DFT results

Compound & Space group & Case & expt. & Functional & Calculated smallest direct band-gap energy Eg,dir [eV] \\
\hline
Ba4Ge3S9Cl2 & P63 & on the r2SCAN+rVV10 structure & band gap 2.91 eV (hexagonal) & HLE17 & 3.04 \\